DFT results

ωB97M-V//ωB97X-D3(BJ) run on gas-phase dissociative ionization e⁻ + SiMe(NH2) → Si(NH2)⁺ + CH3 + 2 e⁻ (remark: not checked against measurements) finished: thermochemical threshold energy at 0 K = 9.81 eV
PBE0-D3(BJ)//ωB97X-D3(BJ) run on gas-phase dissociative electron attachment e⁻ + SnF4(SMe2) → SnF3(SMe2) + F⁻ (remark: not checked against measurements) finished: thermochemical threshold energy at 0 K = 1.28 eV
CCSD(T)//ωB97X-D3(BJ) run on WHF⁻ formation by electron attachment to gas-phase WHF₂ with loss of a neutral fluorine atom (remark: not checked against measurements; a ground state's spin is unsure) finished: thermochemical threshold energy at 0 K = 4.59 eV
CCSD(T)//ωB97X-D3(BJ) run on process IrH(CO)₂(g) + e⁻ → Ir(CO)₂(g) + H⁺(g) + 2e⁻ (remark: not checked against measurements; includes a large, rough spin-orbit shift) finished: thermochemical threshold energy at 0 K = 16.44 eV
PBE0-D3(BJ)//ωB97X-D3(BJ) run on the gas-phase dissociative ionization e⁻ + SiCl2(NCMe) → SiCl2 + MeCN⁺ + 2 e⁻, NCMe: acetonitrile (remark: not checked against measurements) finished: thermochemical threshold energy at 0 K = 12.30 eV
ωB97M-V//ωB97X-D3(BJ) run on the gas-phase dissociative electron attachment e⁻ + SnH2F → SnHF + H⁻ (remark: not checked against measurements) finished: thermochemical threshold energy at 0 K = 0.77 eV
r²SCAN-D4//ωB97X-D3(BJ) run on the gas-phase ion-pair formation e⁻ + SiMeF2 → SiF2⁻ + CH3⁺ + e⁻ (remark: not checked against measurements) finished: thermochemical threshold energy at 0 K = 11.59 eV
PBE0-D3(BJ)//ωB97X-D3(BJ) run on the gas-phase ion-pair formation e⁻ + TaOI2 → TaOI⁺ + I⁻ + e⁻ (remark: not checked against measurements) finished: thermochemical threshold energy at 0 K = 8.50 eV
B2GP-PLYP-D3(BJ)//ωB97X-D3(BJ) run on gas-phase dissociative ionization e⁻ + SiMe3(iPr) → SiMe3 + iPr⁺ + 2 e⁻ (remark: not checked against measurements) finished: thermochemical threshold energy at 0 K = 10.87 eV
PBE0-D3(BJ)//ωB97X-D3(BJ) run on the gas-phase dissociative ionization e⁻ + ZrF3Cl → ZrF2Cl + F⁺ + 2 e⁻ (remark: not checked against measurements) finished: thermochemical threshold energy at 0 K = 23.93 eV
r²SCAN-D4//ωB97X-D3(BJ) run on the gas-phase dissociative electron attachment e⁻ + TiF4(AsH3) → TiF3(AsH3)⁻ + F (remark: not checked against measurements) finished: thermochemical threshold energy at 0 K = 5.00 eV
ωB97M-V//ωB97X-D3(BJ) run on gas-phase dissociative electron attachment e⁻ + Ge(allyl)2 → Ge(allyl)⁻ + allyl (remark: not checked against measurements) finished: thermochemical threshold energy at 0 K = 1.40 eV
PBE0-D3(BJ)//ωB97X-D3(BJ) run on gas-phase dissociative electron attachment e⁻ + AlHMe2 → AlMe2 + H⁻ (remark: not checked against measurements) finished: thermochemical threshold energy at 0 K = 2.82 eV
ωB97M-V//ωB97X-D3(BJ) run on gas-phase dissociative electron attachment e⁻ + Si(iPr)3 → Si(iPr)2 + iPr⁻ (remark: not checked against measurements) finished: thermochemical threshold energy at 0 K = 2.52 eV
PBE0-D3(BJ)//ωB97X-D3(BJ) run on gas-phase dissociative ionization e⁻ + Rh(thd)(CO)2 → Rh(CO)2⁺ + thd + 2 e⁻, thd: 2,2,6,6-tetramethyl-3,5-heptanedionato (remark: not checked against measurements; a ground state's spin is unsure) finished: thermochemical threshold energy at 0 K = 12.02 eV
ωB97M-V//ωB97X-D3(BJ) run on the gas-phase ion-pair formation e⁻ + Mo(OH)3 → Mo(OH)2⁺ + OH⁻ + e⁻ (remark: not checked against measurements) finished: thermochemical threshold energy at 0 K = 9.80 eV
PBE0-D3(BJ)//ωB97X-D3(BJ) run on the gas-phase dissociative electron attachment e⁻ + EtCHO → C2H5⁻ + HCO, parent molecule: propanal (remark: not checked against measurements) finished: thermochemical threshold energy at 0 K = 3.86 eV
r²SCAN-D4//ωB97X-D3(BJ) run on gas-phase dissociative ionization e⁻ + TaCl4(OiPr) → TaCl3(OiPr) + Cl⁺ + 2 e⁻ (remark: not checked against measurements) finished: thermochemical threshold energy at 0 K = 17.06 eV
B2GP-PLYP-D3(BJ)//ωB97X-D3(BJ) run on gas-phase dissociative ionization e⁻ + MoCp2H2 → MoCp2H + H⁺ + 2 e⁻ (remark: not checked against measurements) finished: thermochemical threshold energy at 0 K = 16.46 eV
r²SCAN-D4//ωB97X-D3(BJ) run on gas-phase dissociative electron attachment e⁻ + Ta(NtBu)(OH)3 → Ta(NtBu)(OH)2⁻ + OH (remark: not checked against measurements) finished: thermochemical threshold energy at 0 K = 4.64 eV
B2GP-PLYP-D3(BJ)//ωB97X-D3(BJ) run on gas-phase dissociative ionization e⁻ + MoCl4(NCMe) → MoCl3(NCMe) + Cl⁺ + 2 e⁻, NCMe: acetonitrile (remark: not checked against measurements) finished: thermochemical threshold energy at 0 K = 16.43 eV
r²SCAN-D4//ωB97X-D3(BJ) run on gas-phase dissociative ionization e⁻ + ZnMe(OSiMe3) → ZnMe + OSiMe3⁺ (rearranged) + 2 e⁻ (remark: not checked against measurements) finished: thermochemical threshold energy at 0 K = 10.57 eV
PBE0-D3(BJ)//ωB97X-D3(BJ) run on the gas-phase ion-pair formation e⁻ + InMe(acac) → InMe⁺ + acac⁻ + e⁻, acac: acetylacetonato (remark: not checked against measurements) finished: thermochemical threshold energy at 0 K = 6.98 eV
CCSD(T)//ωB97X-D3(BJ) run on gas-phase dissociative electron attachment e⁻ + EtCOOH → CH3CH2CO2⁻ + H, parent molecule: propionic acid (remark: not checked against measurements) finished: thermochemical threshold energy at 0 K = 1.39 eV
B2GP-PLYP-D3(BJ)//ωB97X-D3(BJ) run on gas-phase dissociative ionization e⁻ + BMe(NEt2) → BMe⁺ + NEt2 + 2 e⁻ (remark: not checked against measurements) finished: thermochemical threshold energy at 0 K = 12.80 eV
r²SCAN-D4//ωB97X-D3(BJ) run on gas-phase ion-pair formation e⁻ + GeH3Me → GeH2Me⁺ + H⁻ + e⁻ (remark: not checked against measurements) finished: thermochemical threshold energy at 0 K = 10.24 eV
CCSD(T)//ωB97X-D3(BJ) run on dissociative electron ionisation of an isolated WSF₃ molecule into WF₃⁺, atomic sulfur and 2 outgoing electrons (remark: not checked against measurements; some of this molecule's thresholds have a large triples correction; a ground state's spin is unsure) finished: thermochemical threshold energy at 0 K = 13.42 eV
ωB97M-V//ωB97X-D3(BJ) run on the gas-phase dissociative ionization e⁻ + iPr-amd → (CH3)2CHNC(CH3)NC(CH3)2⁺ + H + 2 e⁻, parent molecule: the neutral radical of the N,N'-diisopropylacetamidinato ligand (remark: not checked against measurements) finished: thermochemical threshold energy at 0 K = 9.16 eV
PBE0-D3(BJ)//ωB97X-D3(BJ) run on electron-induced fragmentation of a free Ga(OH₂) molecule into a singly charged gallium cation, neutral H₂O and 2 outgoing electrons (remark: not checked against measurements) finished: thermochemical threshold energy at 0 K = 6.25 eV
B2GP-PLYP-D3(BJ)//ωB97X-D3(BJ) run on the gas-phase dissociative ionization e⁻ + PdOBr → PdO⁺ + Br + 2 e⁻ (remark: not checked against measurements) finished: thermochemical threshold energy at 0 K = 11.58 eV
ωB97M-V//ωB97X-D3(BJ) run on dissociative electron ionisation of an isolated HfHF₂ molecule into HfF₂⁺, atomic hydrogen and 2 outgoing electrons (remark: not checked against measurements) finished: thermochemical threshold energy at 0 K = 10.67 eV
PBE0-D3(BJ)//ωB97X-D3(BJ) run on gas-phase dissociative ionization e⁻ + ZrCl3(OMe) → ZrCl2(OMe)⁺ + Cl + 2 e⁻ (remark: not checked against measurements) finished: thermochemical threshold energy at 0 K = 12.07 eV